Simulation summary

According to PBEsol, Ba substituting for Eu in EuFe2Si2 (I4/mmm) (1 in 5) has a substitution energy of 1.9 eV.
At the HSE06 level, gallium substituting for germanium (6-fold site) in SrGe2O5 (C2/c) (site fraction 1/8) (remark: doubtful: it includes the strain energy of another functional's geometry) shows a substitution energy of 1.8 eV.
According to r2SCAN, germanium substituting for carbon in MgLa2MnC (P4/mmm) (site fraction 1/6) has a substitution energy of 0.2 eV.
According to HSE06, lithium substituting for germanium (site 1 of 2) in trigermanium tetranitride (Ge3N4) (P31c) (site fraction 1/12) has a substitution energy of 5.4 eV.
At the r2SCAN level, bromine substituting for silicon in FeSi-type ruthenium monosilicide (site fraction 1/16) shows a substitution energy of 5.1 eV.
At the r2SCAN+D3(BJ) level, P substituting for Se (site 6 of 7) in Sn3GeSSe7 (Cm) (1 in 21) shows a substitution energy of 2.0 eV.
According to AM05, copper substituting for rhodium in Zr6RhSn (Pm-3) (site fraction 1/4) (remark: doubtful: it includes the strain energy of another functional's geometry) has a substitution energy of 1.2 eV.
At the HSE06+D3(BJ) level, zinc substituting for cadmium (site 3 of 3) in cadmium diiodide (CdI2) (P-3m1) (site fraction 1/12) (remark: doubtful: it includes the strain energy of another functional's geometry) shows a substitution energy of 0.3 eV.
At the r2SCAN level, bismuth substituting for sulfur (next to 1 Li) in Li2ThTl2S4 (C2/m) (site fraction 1/16) shows a substitution energy of 3.6 eV.
According to SevenNet-0 (machine-learned potential), sulfur substituting for fluorine in RbCl2F (Cm) (site fraction 1/9) has a substitution energy of 2.1 eV.
At the LDA level, lead substituting for gallium (next to 1 In and 3 Se) in InGaSe2 (P-6m2) (site fraction 1/12) (remark: doubtful: it includes the strain energy of another functional's geometry) shows a substitution energy of 1.2 eV.
At the PBEsol level, Sn substituting for Pt in orthorhombic PtSi (Pnma) (1 in 16) shows a substitution energy of 4.0 eV.